DFT results

Task: estimate the HISS result for an O vacancy near the interface of monoclinic ZrO2(001) on amorphous SiO2 (distance to interface 2 = 6.2 Å, in a-SiO2, Si coordination number 2) (remark: one site in one model; a metastable level in HSE06; includes a wider rearrangement of the stack; the same calculation in HSE06 missed its lab check).
Answer: transition level above valence band of monoclinic ZrO2 (+1/0) 2.90 eV